Formula, Symmetry, Case, Method, First inflection point of the O K-edge with a full core hole [eV], Full-core-hole first-peak position in O 1s XAS [eV], Full-core-hole (FCH) O 1s photoabsorption cross section at the lowest-energy peak [Mb], Photon energy of the most intense O 1s NEXAFS resonance with a full core hole [eV]
BaSO4, Pnma, "element: O, hole: whole", "r2SCAN, with a whole hole", 535.1, 537.0, 1.999, 537.0
ordered Ta0.5Nb0.5O, R-3m, "element: O, hole: whole", "r2SCAN, with a whole hole", 532.0, 532.6, 0.841, 538.1
Si2ON2, Cmc21, "element: O, hole: whole", "r2SCAN, with a whole hole", 536.0, 536.5, 1.648, 536.5
(NO)(B2F7), P1, "element: O, hole: whole", "r2SCAN, with a whole hole", 535.0, 535.4, 7.733, 535.4
Ba2Hf2(O2)F10, C2/m, "element: O, hole: whole", "r2SCAN, with a whole hole", 531.6, 532.0, 4.408, 532.0